Within r2SCAN+U, FeMoO4 [No. 2] is found to have a volume of 11 Å³ per atom.